LAK on r2SCAN geometries predicts that an O atom (bonded to 1 Ga and 2 Zn; 3.15 Å from the defect) at an O vacancy holding one H (charge +1; as H on metal; the missing O was bonded to 2 Ga and 1 Zn; nearest metals Ga at 1.7 Å, Zn at 3.0 Å, Ga at 3.0 Å, Ga at 3.2 Å and Ga at 3.5 Å) in Ga-Zn-O in the amorphous phase (Ga:Zn at. ratio 2:1) (remark: such values missed their lab check; a learned potential made the glass; includes a lasting rearrangement of the glass) has a quadrupole coupling C_Q of ¹⁷O of 5.40 MHz.
transition-state theory on r2SCAN+rVV10 gives the etch step (*N)3Si(NH2) + HF(g) → (*N)2SiF(NH2) + *NH (HF breaking the Si-N back bond) on β-phase Si$_3$N$_4$ (10$\bar{1}$0) surface functionalized with NH$_2$ at 4.5 groups/nm² and NH at 4.5 groups/nm² (computational cell spanning 1.32 nm² in the surface plane) (remark: this method missed its lab check on barriers; a higher saddle may lie on the way) a log10 of the rate of crossing the barrier in s⁻¹ (from the gas at 1 Torr, per free site, 250 °C) of -5.8, a log10 of the rate of crossing the barrier in s⁻¹ (from the gas at 1 Torr, per free site, 600 °C) of -2.4, a log10 of the rate constant of crossing the barrier in s⁻¹ (from the adsorbed state, 25 °C) of -16.3, a log10 of the rate constant of crossing the barrier in s⁻¹ (from the adsorbed state, 250 °C) of -3.8 and a log10 of the rate constant of crossing the barrier in s⁻¹ (from the adsorbed state, 600 °C) of 2.8.
PBEsol gives the band of the Mo-Si stretch of Si bonded to Mo and three Si (mixed with the motion of the slab's own bonds; one mode per cell) at the reacting site after the step Si-H* + Mo(NtBu)2(NMe2)2 → Si-Mo(NtBu)2(NMe2)* + HNMe2 on dimerized Si(100) slab (2×1 reconstruction, one terminal H per dimer atom) (cell covering 1.2 square nanometres) (remark: not checked against measurements; the product may have lower forms; rough, from few k-points) an infrared intensity (per cell, summed over both in-plane directions) of 0.2 km/mol.
PBEsol on HSE06 geometries gives the fluorine-gallium pair ($\mathrm{F_{O}}$–$\mathrm{Ga_{Al}}$) in corundum (alumina) (charge 0, spin 1/2, about C1 symmetry, nucleus: Al with 6 O at 1.82 to 1.99 Å, 3.62 Å from the atom with the most spin) (remark: this charge is never the stable one) a quadrupole coupling eQVzz/h of ²⁷Al of -3.70 MHz and a net spin on the atom (in its Voronoi cell) of 0.004 electrons.
harmonic transition-state theory on optB88-vdW//rev-vdW-DF2 gives the elementary step SiH$_2$I$_2$* → SiHI$_2$* + H* on tetragonal WSi$_2$(112) (Si termination) with CH pre-adsorbed at 6.4 per nm² (1.24 nm² of surface per periodic cell) (remark: the same calculation in rev-vdW-DF2 missed its lab check on clean surfaces' barriers; the surface itself rearranges; the layer rearranges into a higher form than its reference, and a lower one may exist; any barrier to entering the layer is left out; the saddle is mainly another motion than the bond's breaking) a log10 of the reaction probability per collision from the gas (300 °C, if the layer doesn't block it) of -4.0.
LDA on r2SCAN+rVV10 geometries gives a short-circuited Mo(110)/ZrO$_2$(001)/Mo(110) capacitor with a polar Pca2_1 film (8 cation planes thick, bcc Mo strained to fit the film, abrupt single-domain model, polarization counted from cubic fluorite, with 1/2 H added for each outermost cation at its top interface, polarized away from the top interface) (remark: not checked against measurements) an out-of-plane electric field in the film (negative if it opposes the polarization) of -0.8 MV/cm.
r2SCAN+rVV10 gives the reaction Sc(OH)* + 2 F* → Sc vacancy + ScF2(OH)(g) at a top Sc atom (originally bonded to 5 F) on five-coordinate site of ScF$_3$(100) (simulation cell with a 1.62 nm² cross-section parallel to the surface) (remark: not checked against measurements; includes a rearrangement of the surface; the vacancy's form may be peculiar to r2SCAN+rVV10) a desorption energy of the etch product of 5.57 eV.
r2SCAN gives an O atom (bonded to 1 In, 2 Ga and 1 Zn; 2.92 Å from the defect) at an O vacancy (charge +2; the missing O was bonded to 3 Ga; nearest metals Ga at 1.6 Å, Ga at 2.1 Å, Ga at 2.7 Å, Ga at 2.7 Å and In at 3.2 Å) in amorphous InGaZnO4 (cooled at 3 K/ps) (remark: not checked against measurements; a learned potential made the glass; includes a lasting rearrangement of the glass; without the cell's charged background, about 0.2 eV higher per unit of positive charge; with the core hole its sign may differ) an initial-state O 1s binding-energy shift (relative to its element's mean in the defect-free film) of -0.20 eV and an initial-state O 1s binding-energy shift (relative to the same atom without the defect) of -0.12 eV.
r2SCAN with semicore states predicts that an In atom (bonded to 5 O at 2.07 to 2.24 Å) in In-Zn-O in the amorphous phase (In:Zn at. ratio 5:1) (quenched structure 4, no defects) (remark: such values missed their lab check, which had only other elements; a learned potential made the glass) has a quadrupole coupling C_Q of ¹¹⁵In of -240 MHz.
PBEsol ΔSCF on HSE06 geometries gives an Al atom (bonded to 4 O at 1.71 to 1.78 Å; 3.0 Å from the defect's centre; 5.8 Å into the amorphous Al2O3 from the interface at the Si face (0001) of 4H-SiC) at an O vacancy (charge +2; 2.9 Å into the amorphous Al2O3 from the interface at the Si face (0001) of 4H-SiC) in a stack of Al$_2$O$_3$/4H-SiC(0001) interface (remark: atoms' shifts narrowly missed their lab check; one small model of the interface; includes a wider rearrangement of the stack; atoms move off their sites; the frozen core made Al's shifts 12% off in test molecules) a core-level Al 2p binding-energy shift (relative to the mean line inside the amorphous Al2O3 without the defect) of 0.21 eV, an initial-state part of the Al 2p shift (relative to the mean line inside the amorphous Al2O3 without the defect) of 0.13 eV and a final-state (screening) part of the Al 2p shift (relative to the mean line inside the amorphous Al2O3 without the defect) of 0.08 eV.
r2SCAN ΔSCF on r2SCAN+rVV10 geometries predicts that a Si atom (in Br3Si; bonded to 3 Br, and to Ti of the surface) of reacted SiBr4 (split into Br3Si (on Ti) and Br (on Ti)) on bare TiN(100) (coverage 0.86 per nm²) (remark: not checked against measurements; other products may be lower) has a core-level Si 2p3/2 binding-energy shift (relative to Si bonded to 4 Br in gaseous SiBr4, after adding the adsorbate-free surface's work function) of -5.30 eV, an initial-state part of the Si 2p3/2 shift (relative to Si bonded to 4 Br in gaseous SiBr4, after adding the adsorbate-free surface's work function) of -3.04 eV and a final-state (screening) part of the Si 2p3/2 shift (relative to Si bonded to 4 Br in gaseous SiBr4, after adding the adsorbate-free surface's work function) of -2.26 eV.
harmonic transition-state theory on r2SCAN+rVV10//rev-vdW-DF2 gives the reaction N2H4* → 2 NH2* on Mo(110) precovered with 1.1 PhMe per nm² (1.75 nm² of surface per periodic cell) (remark: the same calculation in rev-vdW-DF2 missed its lab check on clean surfaces' barriers) a log10 of the forward rate constant in s⁻¹ (200 °C) of 10.3, a log10 of the forward rate constant in s⁻¹ (300 °C) of 10.8, a log10 of the forward rate constant in s⁻¹ (400 °C) of 11.3 and a log10 of the backward rate constant in s⁻¹ (300 °C, per site at unit coverages) of -14.9.
r2SCAN-D4/SMD//B3LYP-D4 gives the aqueous cleavage of the Si-O bond of Si(GeH3)3-OH (a cluster model of SiGe) by HF2⁻ (3 further explicit waters, etchant at 1 mol/L, associative path) (remark: this method missed its lab check; in ωB97M-V/SMD it lies below a neighboring minimum, so is no barrier from that side) a Gibbs energy of the second transition state relative to the separated reactants (Si-O breaks and H transfer, 25 °C) of 37.2 kJ/mol.
DD-PBE0 predicts that H interstitial in 2:1:3 (In:Ga:Zn) amorphous In-Ga-Zn oxide (162-atom model no. 1, E$_F$ = E$_{CBM}$, chemical potential from ½H$_2$) (remark: a learned potential made the glass; not checked against measurements; includes a lasting rearrangement of the glass) has a formation energy at the most stable site (charge -1, as a hydroxyl beside two trapped electrons) of 0.09 eV.
r2SCAN predicts that a Ga atom (bonded to 4 O; 3.36 Å from the defect) at interstitial H (charge +1; as a hydroxyl; nearest metals Ga at 2.4 Å, Ga at 2.5 Å, Ga at 2.9 Å, Ga at 3.1 Å and Zn at 3.3 Å) in amorphous Ga-Zn oxide (Ga:Zn = 5:1) (remark: such values missed their lab check; a learned potential made the glass; the sign means little, as η is near 1) has a quadrupole coupling C_Q of ⁷¹Ga of 18.6 MHz and a field-gradient asymmetry η of 0.97.
G0W0@ωB97X-D3(BJ)//ωB97X-D3(BJ) predicts that gaseous OsO3F (name: fluorotrioxoosmium) (remark: not checked against measurements) has a binding energy of occupied level 13 (counted from the highest, with levels of like energy grouped) of 17.8 eV, a binding energy of occupied level 14 (counted from the highest, with levels of like energy grouped) of 17.9 eV, a binding energy of occupied level 15 (counted from the highest, with levels of like energy grouped) of 29.6 eV, a binding energy of occupied level 16 (counted from the highest, with levels of like energy grouped) of 30.8 eV and a binding energy of occupied level 17 (counted from the highest, with levels of like energy grouped) of 37.1 eV.
ωB97M-V/C-PCM//B3LYP-D4 predicts that Si–N bond cleavage by F⁻ in the silicon nitride cluster model SiF$_3$-N(SiH$_3$)$_2$ in aqueous solution (4 additional explicit water molecules, 1 M etchant, associative mechanism) (remark: this method missed its lab check; the change with temperature is unreliable; ωB97M-V's Si-N barriers are far below those from measured etch rates) has a log10 of the Eyring rate per bond in s⁻¹ (80 °C, 1 mol/L of etchant) of 3.8.
HSE06 gives an O vacancy with 2 N in place of 2 O beside it near the interface of amorphous SiO2 on amorphous InGaZnO4 (model 2) (2.3 Å into the amorphous InGaZnO4 from interface 1) (remark: one site in one model; involves a charge at which two N have bonded as N2 or its anion; the defect moves or rebonds away from this site; its depth differs with its charge) a net spin moment (charge state +5) of 1 μB and a largest Hirshfeld spin of one atom, on In (charge state +5) of 0.51 μB.
binary-encounter-Bethe (BEB) theory on G0W0 levels//ωB97X-D3(BJ) gives gaseous Ir(O2CH) (name: (formato)iridium) (remark: not checked against measurements; a ground state's spin is unsure) an electron-impact ionization rate coefficient (Maxwellian electrons, kT = 2 eV) of 7.1e-16 m³/s, an electron-impact ionization rate coefficient (Maxwellian electrons, kT = 3 eV) of 4.5e-15 m³/s, an electron-impact ionization rate coefficient (Maxwellian electrons, kT = 5 eV) of 2.3e-14 m³/s and an electron-impact ionization rate coefficient (Maxwellian electrons, kT = 10 eV) of 1e-13 m³/s.
LAK on r2SCAN geometries predicts that an O atom (bonded to 1 Ga and 2 Zn; 2.62 Å from the defect) at interstitial H (charge -1; as H on metal; nearest metals Ga at 1.7 Å, Zn at 1.7 Å, Ga at 2.6 Å, Zn at 2.9 Å and Zn at 3.3 Å) in Ga-Zn-O in the amorphous phase (Ga:Zn at. ratio 1:2) (remark: such values missed their lab check; a learned potential made the glass; usually not the lowest form at this charge) has a quadrupole coupling C_Q of ¹⁷O of 4.89 MHz.
r2SCAN+rVV10 predicts that monoclinic (P21/c) ZrO2 with Ca on 6.25% of the cation sites and Nb on 12.5% of the cation sites (stress-free, one quasi-random Zr26Nb4Ca2O64 cell) (remark: not checked against measurements) has a calculated band gap (counting any defect levels) of 3.54 eV.
transition-state theory on r2SCAN+rVV10 gives the reaction Ge-S + HBr → Ge-Br + H-S of one molecule with one Ge-S bond in amorphous GeS2 (at one 2.22 Å bond picked as typical, with the attacked Ge bonded to 4 S, and the leaving S to 2 Ge at an angle of 106° to the bond) (remark: not checked against measurements; a learned potential made the glass; the highest of 2 saddles; no tunnelling or back reaction) a log10 of the prefactor in s⁻¹ (including the zero-point term, 25 °C) of 12.7, a log10 of the rate constant in s⁻¹ (once the molecule is beside the bond, 400 °C) of 5.5, a log10 of the rate per bond in s⁻¹ (in equilibrium with the gas at 1 bar, 400 °C) of 0.5, a log10 of the prefactor in s⁻¹ (including the zero-point term, 400 °C) of 12.9, a log10 of the rate constant in s⁻¹ (once the molecule is beside the bond, 900 °C) of 8.7 and a log10 of the rate per bond in s⁻¹ (in equilibrium with the gas at 1 bar, 900 °C) of 2.9.
harmonic transition-state theory on RPBE//rev-vdW-DF2 gives the reaction Al(CH3CH(CH2)CH3)3* → Al(CH3CH(CH2)CH3)2* + CH3CH(CH2)CH3* on Al/Cu-terminated θ-CuAl2(101) (remark: the reactant is unbound in this method, so this means little) a log10 of the forward rate constant in s⁻¹ (200 °C) of 9.5, a log10 of the forward rate constant in s⁻¹ (300 °C) of 9.9 and a log10 of the forward rate constant in s⁻¹ (400 °C) of 10.2.
r2SCAN+rVV10 gives Br-substituted rutile GeO$_2$(110) (initially bare, 2.8 O/nm² replaced, 2 Br per O) (simulation cell with a 1.07 nm² cross-section parallel to the surface) (remark: from a provisional projection; sensitive to the slab's thickness) a mean ICOHP of the intact back bonds to O before the modification (surface Ge bonded to 1 Br of the added atoms) of -5.55 eV and a mean ICOHP of the intact back bonds to O after the modification (surface Ge bonded to 1 Br of the added atoms) of -5.53 eV.
r2SCAN predicts that an In atom (neighbours O at 2.10, 2.11, 2.17, 2.27 and 2.35 Å; H at 1.89 Å; nearest metal Ga at 3.16 Å; 1.89 Å from the defect) at an O vacancy holding one H (charge +1; as H on metal; the missing O was bonded to 3 In and 1 Ga; nearest metals In at 2.2 Å, In at 2.2 Å, In at 2.2 Å, Ga at 2.3 Å and Ga at 4.0 Å) in In-Ga-O in the amorphous phase (In:Ga at. ratio 2:1) (remark: such values missed their lab check, which had only other elements; a learned potential made the glass; the sign means little, as η is near 1) has a quadrupole coupling C_Q of ¹¹⁵In of -175 MHz and a field-gradient asymmetry η of 0.90.
r2SCAN on r2SCAN+rVV10 geometries predicts that the reaction Ge-Se + NH3 → Ge-NH2 + H-Se of one molecule with one Ge-Se bond in non-crystalline GeSe (single site selected for low E$_{TS}$, d(Ge–Se) = 2.43 Å, θ(Ge–Se–Ge) = 94°, attacked Ge bonded to 2 Se + 2 Ge, leaving Se to 2 Ge) (remark: not checked against measurements; a learned potential made the glass) has an energy of the molecule beside the bond before it reacts (relative to the free gas and the empty glass) of -0.10 eV.
r2SCAN+rVV10//rev-vdW-DF2 gives the reaction Co(CH2CHCH2)(CO)3* → Co(CH2CHCH2)(CO)2* + CO* on Co/Si-terminated CoSi(100) precovered with 2.6 CH2CHCH2 per nm² (1.56 nm² cell) (remark: the same calculation in rev-vdW-DF2 missed its lab check on clean surfaces' barriers; the barrier may be too high, as the path starts above the reactants' lowest state; any barrier to entering the layer is left out; the slab's lower magnetic state isn't used) an energy of the transition state relative to the gas-phase reactant of -0.89 eV.
r2SCAN with half a core hole gives an O atom (neighbours Ga at 1.86 Å (which has 4 O), Zn at 2.07 Å (4 O), Zn at 2.19 Å (4 O), In at 2.20 Å (5 O); 2.89 Å from the defect) at an O vacancy (charge 0; the missing O was bonded to 1 In, 1 Ga and 2 Zn; nearest metals Zn at 1.8 Å, In at 1.9 Å, Zn at 1.9 Å, Ga at 2.5 Å and Zn at 3.4 Å) in amorphous indium gallium zinc oxide with an atomic ratio of In:Ga:Zn = 1:1:2 (spectrum broadened by 1 eV, photon energies calibrated using the experimental ZnO peak) (remark: such values missed their lab check; a learned potential made the glass) an onset of the O K-edge absorption (where the cross-section reaches 0.25 Mb) of 532.28 eV, a centroid of the O K-edge absorption (over 528 to 548 eV) of 538.18 eV, a peak energy of the O K-edge absorption (1st of 2 peaks) of 534.1 eV and a peak energy of the O K-edge absorption (2nd of 2 peaks) of 536.9 eV.
r2SCAN+rVV10 predicts that a single W adatom on one layer of pseudomorphic Ir on Cu(111) (remark: the added element's arrangement is assumed) has a distance to the nearest Ir atom (at the easiest hop's saddle) of 2.35 Å, a height above the clean surface's outermost atom (at the easiest hop's saddle) of 1.88 Å, a Bader charge (at the easiest hop's saddle) of 0.96 e and a magnitude of its Hirshfeld spin moment (at the easiest hop's saddle) of 0.00 μB.
TASK on r2SCAN geometries gives InAlP2 (P-4m2) with Si on 12.5% of the Al sites (1.4×10²¹ cm⁻³) (ordered alloy, periodic array of neutral dopants, at the undoped r2SCAN lattice, no spin-orbit coupling) (remark: not checked against measurements) a Fermi level above the conduction band edge (undoped host with as many electrons in rigid bands) of 0.275 eV and a density of states at the Fermi level (undoped host with as many electrons in rigid bands) of 6.9e+21 per eV per cm³.
PBEsol gives Cu diffusion along the coincidence interface of Ru(0001) with bcc Ta(110) (matched at 6:5 surface cells, rotated by 19.5°, Ta strained by 0.2% and -1.8%) (remark: the same calculation in r2SCAN missed its lab check; an idealized interface; metastable, as the host can rebuild around the defect; may depend on the cell's width) a migration barrier of the Cu interstitial or interstitialcy (along [01-10]) of 1.22 eV.
r2SCAN with semicore states gives an In atom (bonded to 6 O at 2.10 to 2.26 Å) in amorphous indium gallium zinc oxide with an atomic ratio of In:Ga:Zn = 3:2:1 (quenched structure 7, no defects) (remark: such values missed their lab check, which had only other elements; a learned potential made the glass) a quadrupole coupling C_Q of ¹¹⁵In of 184 MHz.